Calculated properties

rMS-RPBEl run on NiNb2S4Se2 (C2/m) finished: density of states N(E) averaged over approximately EF ± 0.4 eV = 0.170 states/eV per atom
r2SCAN+SOC run on L12 ScIr3 (Pm-3m), neutral point defect V_Sc, periodic cell with 32 atoms finished: density of states N(E) averaged over approximately EF ± 0.4 eV = 0.883 states/eV per atom
r2SCAN+SOC run on CaAg2Ga2 (P4/nmm), neutral point defect N_i, periodic cell with 30 atoms finished: density of states N(E) averaged over approximately EF ± 0.4 eV = 0.373 states/eV per atom
HSEsol run on ordered CaIrGa0.5Al0.5 (C2/c), point defect Au_Ir, 1 in every 8 substituted finished: density of states N(E) averaged over approximately EF ± 0.4 eV = 0.350 states/eV per atom
mBEEF run on NbCr2Se6, neutral Se vacancy (next to 2 Cr and 1 Nb) in a sheet, 27-atom cell finished: density of states N(E) averaged over approximately EF ± 0.4 eV = 0.265 states/eV per atom, DOS spin polarization near EF = 25.71 %, maximum local spin moment = 3.039 μB
vdW-DF2 run on Sr2AgCu3P4 (P-4m2) finished: density of states N(E) averaged over approximately EF ± 0.4 eV = 0.358 states/eV per atom
PBEsol run on YZnIn6 (P4/mmm) finished: density of states N(E) averaged over approximately EF ± 0.4 eV = 0.484 states/eV per atom
r2SCAN run on La5Zn3 (P4/mmm), point defect Al_Zn (site 1 of 2), 1 in every 12 substituted finished: density of states N(E) averaged over approximately EF ± 0.4 eV = 0.989 states/eV per atom
r2SCAN run on VRu4Si3 (P4/mmm), neutral point defect Ru_V, periodic cell with 32 atoms finished: density of states N(E) averaged over approximately EF ± 0.4 eV = 0.409 states/eV per atom, DOS spin polarization near EF = 51.83 %, total spin moment per cell = 3.07 μB, maximum local spin moment = 1.286 μB
r2SCAN run on Mg5AgSn4 (P4/mmm), neutral point defect H_i, periodic cell with 40 atoms finished: density of states N(E) averaged over approximately EF ± 0.4 eV = 0.382 states/eV per atom
r2SCAN run on Zr4Mo4CN7 (Pm), neutral point defect V_Mo (site 1 of 4), periodic cell with 32 atoms finished: density of states N(E) averaged over approximately EF ± 0.4 eV = 0.303 states/eV per atom
rev-vdW-DF2 run on ordered In0.5Ga2.5S4 (P2/m) finished: density of states N(E) averaged over approximately EF ± 0.4 eV = 0.195 states/eV per atom, energy relative to the composition-weighted average of In3S4 and Ga3S4 in their R-3m forms = 11.92 meV atom⁻¹
PBEsol run on Sr3Pt4Al4 (I-42m), point defect Ge_Al, 1 in every 12 substituted finished: density of states N(E) averaged over approximately EF ± 0.4 eV = 0.449 states/eV per atom
MS-B86bl run on Sc5Si2Sb (Fmmm), neutral point defect V_Sb, periodic cell with 32 atoms finished: density of states N(E) averaged over approximately EF ± 0.4 eV = 1.163 states/eV per atom
PBEsol run on ScHf3Pt2 (Pmc2_1) finished: density of states N(E) averaged over approximately EF ± 0.4 eV = 0.648 states/eV per atom, Voigt–Reuss–Hill shear modulus = 47.48 GPa, Hill Young's modulus EH = 128.1 GPa, ν (Hill average) = 0.348, polycrystalline P-wave velocity = 3.878 km/s, polycrystalline transverse sound velocity = 1.871 km/s
HISS run on PdBiSe (P2_13) finished: density of states N(E) averaged over approximately EF ± 0.4 eV = 0.317 states/eV per atom